* TiSi2 (space group Fddd), fluorine atoms randomly occupying silicon lattice sites, 6.2 per 100 lattice sites, or 9% of the Si sites: LDA on PBEsol geometries (remark: many defects may have changed form on relaxing) DOS at EF 0.46 states/(eV atom)
* Ti (space group P6_3/mmc), suspended (0001)-oriented film, 1.16 nm in thickness,, 5 atomic layers: r²SCAN (remark: magnetic here, unlike the bulk, perhaps spuriously; functionals differ widely on its moments) DOS at EF 0.692 states/(eV atom)
* TiSi (space group Pnma), vacancies created by randomly removing Si atoms, 12.0 per 100 lattice sites, or 24% of the Si sites, begun with parallel moments: r²SCAN on PBEsol geometries (remark: the lattice partly rebuilt itself on relaxing; a cell changed shape, which a film might not allow; not fully relaxed; this functional tends to overestimate metals' moments; relaxed without spin) DOS at EF 0.69 states/(eV atom)
* Ti30W45N25 in the amorphous state, melt-quenched: r²SCAN on PBEsol geometries (remark: its elements have begun to separate, so it may depend on the cell's size; a learned potential made the glass) density of states at the Fermi energy N(EF) 0.55 states/(eV atom)